rev-vdW-DF2 predicts that the reaction Ru(hfac)2(CO)2* + O* → Ru(CF3C(O)CC(CF3)O)(hfac)(CO)2* + OH* on Ru(0001) (hfac: hexafluoroacetylacetonate) (remark: this method puts whole depositions too far uphill) has a reaction energy (each species adsorbed separately) of -0.27 eV. optB88-vdW//rev-vdW-DF2 gives the reaction Ti(N(CH3)2)2Cl* → Ti(N(CH3)2)2* + Cl* on Al-terminated γ-TiAl(110) (remark: this method puts whole depositions too far uphill) a reaction energy (each species adsorbed separately) of 0.51 eV.